Computed values

RPBE run on Cu (copper), (111) slab, film thickness 10.3 Å finished: electron work function = 4.4 eV; vs lab value: work function 4.94 eV (single crystal, (111) face, clean surface)
PBE run on rhombohedral HgZnSSe (R3m) (remark: doubtful: the gap is so narrow that the bands may be inverted) finished: directionally averaged hole effective mass (harmonic mean) = 0.080 mₑ
r2SCAN+D4 run on rhombohedral In₂PAs (R3m), (112̄0) slab, film thickness 6.3 Å (remark: doubtful: it includes the strain energy of another functional's geometry) finished: surface energy γ = 0.8 J m-2
PBE run on FeSi-type cobalt monogermanide, neutral germanium vacancy, in the cobalt-rich limit, using a cell of 32 atoms finished: ΔEf = 1.2 eV
r²SCAN run on Ni3S2 (R32) finished: DOS near EF (about ±0.2 eV) = 0.388 states/eV per atom
r²SCAN run on Ga6N3P2As (P3m1), Mg substituting for Ga (site 1 of 6), 5.56% Mg finished: DOS near EF (about ±0.4 eV) = 0.089 states/eV per atom
r2SCAN+D3(BJ) run on hexagonal GaSe (gallium(II) selenide) (P6̄m2), sheet, 3-layer stack finished: EA = 3.8 eV; vs lab value: GaSe (phase not stated): electron affinity 3.35 eV
r2SCAN+rVV10 run on tetragonal Ba₂HfZrO₆ (P4/mmm), substitutional scandium on the hafnium site, 1/4 substitution (remark: doubtful: the moment doesn't fit the electron count, so bands are partly filled on this k-mesh) finished: net μ_spin per cell = 0.594 μB, highest spin magnetic moment among all atomic sites = 0.057 μB
SevenNet-l3i5 (machine-learned potential) run on cubic TiCoBi (F4̄3m) finished: formation energy = -0.3 eV/atom
PBE run on tetragonal Zr₂OsCu (P4/mmm), (110) slab, film thickness 6.9 Å finished: DOS near EF (about ±0.2 eV) = 0.752 states/eV per atom
PBEsol+D3(BJ) run on cubic Ga₄PN₃ (P4̄3m) (remark: doubtful: it includes the strain energy of another functional's geometry) finished: energy relative to the composition-weighted average of GaP and GaN in their F4̄3m forms = 203.8 meV atom⁻¹
PBE run on tetragonal Hf₃CN₂ (I4/mmm), (110) slab, film thickness 6.9 Å finished: surface energy γ = 1.5 J m-2